DFT results

Formula  Symmetry  Case  Functional  Remark  Largest instantaneous moment of a d shell [μB]
Zr$_{3}$Pd$_{4}$Sb$_{4}$  I-42m  -  PBEsol+DMFT  doubtful: differences from other cells or methods may come from unequal k-meshes, smearings or other settings  0.788
TaCo$_{3}$  I4/mmm  -  PBEsol+DMFT  doubtful: the result may have an error that comes from the set-up or the analysis  1.484
Ni3AgAl4  R3m  (11-20) surface, 4.1 Å film  PBEsol+DMFT  -  1.036